[DFT-LDA] Ni₆In₂SnSb (#187), point defect Sb_In (q = 0), supercell size: 30 atoms, reference: pure elements (remark: doubtful: it includes the strain energy of another functional's geometry): formation enthalpy = -0.4 eV
[DFT-LDA] Ba₆CaMg, (100)-oriented slab, film thickness ca. 10 Å, Miller indices {110} in the underlying tetragonal lattice, Y substitution at the outermost Ca positions: electron work function = 2.6 eV
[SOGGA11-X] CuInGeSe4 (C2): calculated VBM–CBM gap = 3.6 eV [lab value: CuInGeSe4 (tetragonal): band gap 1.26 eV]
[hybrid DFT (HSE06)] CuGeO₃ (#14): a-axis length = 4.869 Å, b-axis lattice constant = 6.767 Å, unit cell dimension c = 6.228 Å, ρ_calc = 5.973 g/cm^3, mean NN distance = 1.828 Å, β (conventional cell) = 93.49 deg [lab value: CuGeO3 (Pmma): density 5.11 g/cm³]